{"formula": "(100)-oriented Si (2×1 reconstruction, starting termination of one H per dimer atom, subsequent HCl uptake of 0.8 nm⁻²)", "case": "recoil ejection of H from the surface, outward normal impulse on the hydrogen atom, bound to 1 surface silicon atom and recessed 0.49 Å from the highest atom, 1.18 nm² simulation cell at 0 K", "xc": "PBEsol on r2SCAN geometries", "remark": "the same calculation in r2SCAN missed its lab check on differences between elements' cohesive energies", "frozen-atom removal energy (to take neutral H far away with every atom frozen) [eV]": 3.50}